Compound & Space group & Case & Theory & Remark & Surface energy γ [J/m^2] \\
\hline
TaSi$_{3}$C$_{4}$ (11$\bar{2}$0) surface & P3m1, trigonal & thickness t = 4.7 Å & DFT (r2SCAN) & doubtful: it includes the strain energy of another functional's geometry & 2.41 \\